Formula & Case & Theory & Remark & Initial-state ΔBE(Ga 1s) vs. the Ga mean in the defect-free film [eV] & Initial-state contribution to the Ga 1s binding energy shift, referenced to the same atom with no defect present [eV] \\
\hline
amorphous Ga$_2$O$_3$ (a-Ga$_2$O$_3$) & Ga atom (bonded to 5 O; 3.22 Å from the defect) at interstitial H (charge -1; as H on metal; nearest metals Ga at 1.5 Å, Ga at 2.2 Å, Ga at 2.7 Å, Ga at 2.8 Å and Ga at 2.9 Å) & r²SCAN & not checked against measurements; a learned potential made the glass; usually not the lowest form at this charge; without the cell's charged background, about 0.2 eV higher per unit of positive charge; with the core hole its sign may differ & -0.65 & 0.04 \\
a-InGaO (In:Ga = 1:5) & Ga atom (bonded to 4 O; 3.56 Å from the defect) at an O vacancy with one H 3.0 Å away (charge -1; as H on metal; the missing O was bonded to 3 Ga; the metals nearest to the vacant site are Ga at 1.4 Å, Ga at 1.7 Å, Ga at 2.2 Å, Ga at 3.5 Å and Ga at 3.5 Å) & r²SCAN & not checked against measurements; a learned potential made the glass; metals trap two of the electrons, and in HSE06 such forms are almost never as stable as charge +1; includes a lasting rearrangement of the glass; without the cell's charged background, about 0.2 eV higher per unit of positive charge; with the core hole its sign may differ & -0.23 & 0.00 \\
a-GaZnO (Ga:Zn = 5:1) & Ga atom (with a share of the trapped electrons; neighbours O at 1.86, 1.93 and 1.94 Å; nearest metal Ga at 2.51 Å; 2.6 Å from the defect) at interstitial H (charge -1; as a hydroxyl; nearest metals Zn at 2.5 Å, Ga at 2.5 Å, Ga at 2.5 Å, Ga at 2.6 Å and Ga at 2.8 Å) & r²SCAN & not checked against measurements; a learned potential made the glass; metals trap two of the electrons; includes a lasting rearrangement of the glass; without the cell's charged background, about 0.2 eV higher per unit of positive charge; with the core hole its sign may differ & 0.24 & 0.23 \\
amorphous In-Ga-Zn oxide (In:Ga:Zn = 1:4:1) & Ga atom (bonded to 4 O; 3.96 Å from the defect) at an O vacancy (charge 0; the missing O was bonded to 3 In and 1 Ga; nearest metals Ga at 1.6 Å, In at 1.8 Å, In at 2.6 Å, In at 2.7 Å and Ga at 3.2 Å) & r²SCAN & not checked against measurements; a learned potential made the glass; with the core hole its sign may differ & 0.05 & -0.09 \\